* orthorhombic potassium sodium titanium telluride K2Na2TiTe4 (C222), -2% biaxial strain parallel to (100): DFT (r2SCAN) cell volume per atom 39.6 A^3/atom